First-principles data

H interstitial in an amorphous In-Sn mixed oxide (In:Sn = 5:1 by moles of metal), 155-atom sample no. 4, Fermi level at the conduction band minimum, against ½H2 | HSE06 (relaxed in HSE06) (remark: a learned potential made the glass; not checked against measurements; includes a lasting rearrangement of the glass) | energy of formation at the most favourable site as a hydroxyl group with two neighbouring trapped electrons (charge -1) -0.16 eV